Computed values

Calculations on MnAl$_5$ (No. 189) with r2SCAN meta-GGA yield an ε$_1$ at 633 nm of -17 and an absorptive part ε$_2$ of the complex permittivity for 633 nm light of 47.